DFT results

Within PBEsol, a single F atom adsorbed on Rh(111) is found to have a minimum adatom–Rh distance at the TS of the lowest-barrier hop of 2.18 Å, a perpendicular height at the transition state for the most favourable hop, referenced to the clean surface's highest atom of 1.66 Å, a net atomic charge from Bader analysis at the saddle of the easiest hop of -0.60 e and a magnitude of the adatom's Hirshfeld magnetic moment (spin only) at the easiest hop's transition state of 0.00 μ_B.